With r2SCAN, we obtain for orthorhombic YNbO4 (Cmmm) a mean electron mass of 0.89 electron masses.
With HSE12s, we obtain for tetragonal MgBeGe2As4 (I-4) a mean electron mass of 0.21 electron masses.
Calculations on orthorhombic ordered Cd0.75Zn0.25Te0.75S0.25 (Pmm2) with TASK yield a mean electron mass of 0.16 electron masses.
Calculations on ScAlTa2O8 (Cmmm) with MS1 yield a mean electron mass of 1.10 electron masses.
With PBEsol, we obtain for rhombohedral K3Ag3BiP (R3m) (remark: doubtful) a mean electron mass of 0.25 electron masses.
Calculations on monoclinic ordered Cs0.5K0.5LiSnS2 (Cm) with N12 yield a mean electron mass of 0.38 electron masses.
Calculations on rhombohedral KNa2Cu3P2 (R-3m) with TASK yield a mean electron mass of 0.23 electron masses.
Calculations on tetragonal Ag2GaBO4 (I-4) with LDA yield a mean electron mass of 0.30 electron masses.
Calculations on orthorhombic Cs2TiSe3 (Cmcm) with PBEsol (remark: doubtful) yield a mean electron mass of 0.60 electron masses.
Calculations on monoclinic AlGa3GeSb2Te (Cm) with r²SCAN+D3(BJ) yield a mean electron mass of 0.13 electron masses.
With r²SCAN+SOC, we obtain for InB4NP4 (R3m) a mean electron mass of 0.38 electron masses.
Calculations on monoclinic Sr3Mg2CoO6 (C2) with SCAN+rVV10 yield a mean electron mass of 0.55 electron masses.
With r²SCAN+D3(BJ), we obtain for trigonal SnAs2O6F2 (P-3m1) a mean electron mass of 0.43 electron masses.
Calculations on ZrRuTe (F-43m) with TASK yield a mean electron mass of 0.41 electron masses.
Calculations on rhombohedral NaLaHfSnO6 (R3) with PBEsol yield a mean electron mass of 0.59 electron masses.
Calculations on rhombohedral Rb2Na2HgAs2 (R-3m) with PBEsol+SOC yield a mean electron mass of 0.24 electron masses.
With r2SCAN, we obtain for monoclinic InGaB3N5 (Cm) (remark: doubtful) a mean electron mass of 0.55 electron masses.
With WC, we obtain for trigonal CsK2Br3 (P-3m1) a mean electron mass of 0.37 electron masses.
With rev-vdW-DF2, we obtain for triclinic ordered Al0.6In0.4P0.8Sb0.2 (P1) (remark: doubtful) a mean electron mass of 0.34 electron masses.
With r2SCAN, we obtain for hexagonal SrPdO3 (P6322) (remark: doubtful) a mean electron mass of 2.16 electron masses.
Calculations on Sb2S2Se (R-3m) with mBJ yield a mean electron mass of 0.25 electron masses.
With r2SCAN, we obtain for Al7P3As2Sb2 (R3m) a mean electron mass of 0.34 electron masses.
With BLYP, we obtain for tetragonal SrGaAlS4 (P4/nbm) a mean electron mass of 0.41 electron masses.
Calculations on ZnGa2Se3Te (P1) with LDA yield a mean electron mass of 0.12 electron masses.
With HLE16, we obtain for BaPb3O4 (I4mm) a mean electron mass of 2.00 electron masses.
With rVV10, we obtain for rhombohedral Sn2Bi2STe4 (R3m) (remark: doubtful) a mean electron mass of 0.36 electron masses.
With r2SCAN, we obtain for cubic Zr3GeO8 (P-43m) a mean electron mass of 2.32 electron masses.
With HSE06, we obtain for tetragonal ordered Na0.5Li1.5Se (P-4m2) a mean electron mass of 0.29 electron masses.
Calculations on CsNaHgSe2 (I-4m2) with MS1 yield a mean electron mass of 0.18 electron masses.
With r2SCAN, we obtain for monoclinic CsAuTe3 (C2/c) a mean electron mass of 0.70 electron masses.
Calculations on rhombohedral ordered Mg0.2Zn0.8S0.2Se0.8 (R3m) with PBEsol yield a mean electron mass of 0.12 electron masses.
With revTPSS, we obtain for NaAlS2 (I-4m2) a mean electron mass of 0.27 electron masses.